Calculated properties

We ran DFT-PBEsol on the (001) surface plane of tetragonal Hf5Tc3O (P4/mmm) and found that its surface energy per unit area is 1.5 J m-2. When the (311) surface plane of cubic Cu3GeS4 (P-43m) is calculated with r2SCAN+rVV10, the surface energy per unit area is 0.5 J m-2. When the (100) surface of KZnInSbAs (Pnma) is calculated with r2SCAN+rVV10, the surface energy per unit area is 0.6 J m-2. We ran DFT-r2SCAN on the (310) surface plane of cubic W3Ge (Pm-3n) and found that its surface energy per unit area is 2.6 J m-2.